DFT results

[rev-vdW-DF2] the reaction W(C2H5)F3* → W(C2H5)F2* + F* on W(110): stretched W-F bond length in the TS geometry (bond breaking) = 2.53 Å, magnitude of the imaginary vibrational wavenumber at the saddle point, slab kept rigid = 240 cm^-1, net Bader charge of the adsorbate at the transition state = -1.22 e, ZPVE correction to the forward barrier height = -0.03 eV